Q: What does r²SCAN give for cubic Cs2F6IrNa (Fm-3m)?
A: The CBM effective mass is 2.00 m0.

Q: What does r²SCAN give for BeCdGe2P4 (I-4)?
A: The CBM effective mass is 0.31 m0.